Calculated properties

NaNbO3 (space group R3c) by DFT (r2SCAN) => heat of formation -2.80 eV/atom; vs lab value: NaNbO3 (Pbcm): formation enthalpy -2.7277 eV/atom (298 K)
Mo2Se3Te (space group P3m1) by PBE+rVV10L => heat of formation -0.55 eV/atom
AlB5Sb6 (space group Amm2) by PBE+D3(BJ) => atomic volume 23.0 Å³ per atom
BiSbSe4 (space group Cmmm), on the lattice of BiVSe4 by DFT-PBEsol => mean nearest-neighbor separation 2.602 Å, avg. NN distance at the Sb site (6 neighbors) 2.597 Å